DFT results

monoclinic scandium gallium nitride (Sc3GaN4) in C2/c
functional: HSE06 hybrid DFT
remark: doubtful: it includes the strain energy of another functional's geometry
energy relative to the Pmmm order: 1.157 meV/atom

orthorhombic Ti2CN in Pmmm, P4/mmm site ordering
functional: AM05
remark: doubtful: it includes the strain energy of another functional's geometry
energy relative to the Pmmm order: -14.96 meV/atom

monoclinic SnGeSi2O8 in P2/m
functional: WC
remark: doubtful: it includes the strain energy of another functional's geometry
energy relative to the Pmmm order: -21.81 meV/atom

Sc3InN4 in Fmmm
functional: DFT (PBE)
remark: doubtful: it includes the strain energy of another functional's geometry
energy relative to the Pmmm order: 1.851 meV/atom

tetragonal Ca6As2Cl3Br3 in P-4m2
functional: SevenNet-0 (machine-learned potential)
energy relative to the Pmmm order: -2.653 meV/atom

tetragonal Cs2Pb2Cl3Br3 in P4mm
functional: PBEsol+D3
remark: doubtful: it includes the strain energy of another functional's geometry
energy relative to the Pmmm order: 13.20 meV/atom

monoclinic GeHf3O8 in P2/m
functional: DFT (PBE)
energy relative to the Pmmm order: -2.952 meV/atom

orthorhombic magnesium aluminum boride (MgAl3B8) in Fmmm
functional: DFT-LDA
remark: doubtful: it includes the strain energy of another functional's geometry
energy relative to the Pmmm order: 3.667 meV/atom